{"compound": "Sc3RhGaAl2Sn2", "space_group": "Amm2, no. 38", "system": "(010) slab, 12.0 Å film", "method": "rev-vdW-DF2", "remark": "doubtful: it includes the strain energy of another functional's geometry", "specific surface energy [J/m²]": 1.11}